First-principles data

SG4 predicts that Sn3PbTe4 in Pm-3m has a mixing enthalpy with respect to Fm-3m PbTe and Fm-3m SnTe of 6.244 meV per atom.